Calculated properties

CeFe₂Cl₈ (C2/m) was studied in HSE, where its theoretical band gap equals 0.41 eV.

Within HSE, Fe₃Ir₂ (C2/m) is found to have a theoretical band gap of 0.00 eV.

Ra₂ZnIrO₆ (Fm-3m) was studied in r²SCAN, where its theoretical band gap equals 0.71 eV.

AgNiF₃ (Cmcm) was studied in HSE, where its theoretical band gap equals 3.72 eV.

Within HSE, Ag₂MgScF₇ (Imm2) is found to have a theoretical band gap of 4.10 eV.

Within HSE, K₂CrSe₃ (C2/c) is found to have a theoretical band gap of 0.46 eV.

AuInZrTe3 (P21/m) was studied in r²SCAN+rVV10, where its theoretical band gap equals 0.08 eV.

Within r²SCAN, Ba₃LaO₄ (I4/mmm) is found to have a theoretical band gap of 0.00 eV.

Within HSE, Li₁₁Co₂O₈ (Pmm2) is found to have a theoretical band gap of 2.15 eV.

CuHAsO₄·H₂O (P-1) was studied in HSE, where its theoretical band gap equals 3.88 eV.

Within HSE, Ag3Sc3HfTe8 (R-3m) is found to have a theoretical band gap of 0.74 eV.

BaAu2SiTe4 (I-42m) was studied in HSE, where its theoretical band gap equals 0.00 eV.

BaSrMgTeO6 (F-43m) was studied in HSE, where its theoretical band gap equals 4.18 eV.

RbScCl₄ (Pbcn) was studied in HSE, where its theoretical band gap equals 5.60 eV.

EuGdRuH₆ (F-43m) was studied in HSE, where its theoretical band gap equals 0.00 eV.

Within HSE, Eu4OCl6 (P63mc) is found to have a theoretical band gap of 3.26 eV.

Fr₂NaLuCl₆ (Fm-3m) was studied in HSE, where its theoretical band gap equals 6.73 eV.

Within r²SCAN+U, Rb₂NaPuOF₅ (I4mm) is found to have a theoretical band gap of 2.26 eV.

Within HSE, RbAg₂MnBr₆ (P1) is found to have a theoretical band gap of 0.00 eV.

Within HSE, KTiI₃ (P1) is found to have a theoretical band gap of 2.24 eV.

CaSc₂Pd₄Ge₄ (Immm) was studied in HSE, where its theoretical band gap equals 0.00 eV.

Within HSE, SrAg2GeTe4 (I222) is found to have a theoretical band gap of 0.00 eV.

Within HSE, RbTlMnCl₄ (P2₁/m) is found to have a theoretical band gap of 5.07 eV.

Sr₂AlUO₆ (Fm-3m) was studied in HSE, where its theoretical band gap equals 4.23 eV.

Within HSE, C₁₁H₁₂N₄O₈Zn₂ (P-1) is found to have a theoretical band gap of 3.23 eV.

Within HSE, BiCrHfO₆ (P4₂nm) is found to have a theoretical band gap of 2.46 eV.

Within HSE, CsAuP (Cmce) is found to have a theoretical band gap of 1.42 eV.

Within r²SCAN+rVV10, ordered Ba₃As₀.₅P₁.₅ (R3) is found to have a theoretical band gap of 1.08 eV.

Mg₇PtGe₂ (P3m1) was studied in r²SCAN, where its theoretical band gap equals 0.00 eV.

Ni₃Pd₂Pt₆ (P-1) was studied in HSE, where its theoretical band gap equals 0.00 eV.

CaBe₂N₂ (I4/mcm) was studied in HSE, where its theoretical band gap equals 3.68 eV.

Ba₃Bi₂RuO₉ (P-3c1) was studied in r²SCAN, where its theoretical band gap equals 0.00 eV.